With DFT (PBEsol), we obtain for the cubic FeW₃ (110) surface in Fm3̄m (film 4.4 angstroms in thickness) a density of states within about 0.2 eV of the Fermi level of 1.182 states/eV per atom, a spin polarisation near the Fermi level of 26.81 % and a largest spin moment on one atom of 1.512 μB.

With DFT (PBE), we obtain for a (110) film of iron mononitride (FeN) (~9 Å thick) a density of states within about 0.2 eV of the Fermi level of 0.673 states/eV per atom.